DFT (PBE) predicts that orthorhombic Cd2Hg2S3Se [Amm2, #38] (superlattice with 1/1 periodicity) has a ρ of 6.054 g/cm³, an avg. NN distance rNN of 2.596 angstrom, a lattice constant a of 4.267 angstrom, a length of lattice vector b of 8.550 angstrom, a c lattice constant of 12.05 angstrom and an average nearest-neighbor distance around Cd (CN = 4) of 2.601 angstrom.

DFT (PBEsol) gives B2 MgLi [Pm-3m, #221] an E_form of -0.07 eV/atom.